Computed values

SrCu3Ag2 [P6/mmm] by r²SCAN → e-ph resistivity at room temperature (I ∥ ab) 16.43 uOhm cm, phonon resistivity ρ_ph parallel to c at room temperature 6.026 uOhm cm, EPC constant λ 0.299, electron MFP at room temperature 12.41 nm
intermetallic Pd7Ag [Fm-3m] by PBEsol → min. optical phonon freq. at Γ (imag. as negative) 99.30 1/cm